compound & space group & system & theory & volume [Å³/atom] \\
\hline
trigonal TaWAl10 & P312, trigonal & uniaxial [11-20] strain of -2.4% & r2SCAN & 15 \\
PbB2GeO6 & R-3 & - & PBE & 11 \\